First-principles data

[HSE06-D3(BJ)//r2SCAN+rVV10] a-HfO2 (6.7 OH/nm²), reaction Hf(NEtMe)4 → Hf(NEtMe)3* + NEtMe* (Hf(NEtMe)4 = tetrakis(ethylmethylamido)hafnium), 1.19 nm² cell (remark: r2SCAN+rVV10 missed its lab check on barriers; crowded by its periodic images; includes a rearrangement of the surface; one patch of a glass that a learned potential made): activation barrier (from the adsorbed state) = 1.30 eV
[transition-state theory on r2SCAN+rVV10] pristine TiN(100), reaction [C4H9S]* + Si2Cl6 → Cl* + [C4H9S]Si(SiCl3)Cl2 at a full inhibitor layer of butanethiol (bound by BuSH → C4H9S* + ½ H2; 5.6 per nm²), less one molecule per cell,, 1.78 nm² cell, gas at 10 Pa (remark: not checked against measurements; the reference layer relaxed to a lower form; with estimated vibrations): Arrhenius activation energy of the reaction from the adsorbed state (400 °C) = 2.13 eV, log10 of the prefactor of the reaction from the adsorbed state in s⁻¹ (400 °C) = 11.8, log10 of the rate constant of the reaction from the adsorbed state in s⁻¹ (400 °C) = -4.2, log10 of the reaction probability per collision (400 °C) = -18.9